Computed values

With r2SCAN, we obtain for a Si vacancy near the interface of SiO2 on relaxed Si0.25Ge0.75(001) (8.0 Å into the Si0.25Ge0.75 from interface 1, at a site bonded to 3 Ge + 1 Si) (remark: one site in one model; shallow levels aren't counted; includes a wider rearrangement of the stack) an equilibrium charge state with E_F = E_VBM of Si0.25Ge0.75 of -1 e and a q (E_F at Si0.25Ge0.75 CBM) of -2 e.